Simulation summary

* PtGa4 (space group Fmmm, No. 69): DFT-LDA (remark: doubtful: it relaxed to a cell whose proportions differ from the given one's by over 8%) density of states within about 0.4 eV of the Fermi level 0.363 states/eV per atom
* In3AlP2N2 (space group Cm, No. 8): DFT-LDA density of states within about 0.4 eV of the Fermi level 0.119 states/eV per atom
* AuCu5Sn6 (space group C2/m, No. 12), +1% [100] uniaxial strain: DFT (PBE) density of states within about 0.4 eV of the Fermi level 0.360 states/eV per atom, energy relative to the unstrained cell 0.451 meV/atom, uniaxial stress, positive in tension 0.655 GPa
* PtNi3SnSi (space group P3m1, No. 156): DFT (PBEsol) density of states within about 0.4 eV of the Fermi level 0.526 states/eV per atom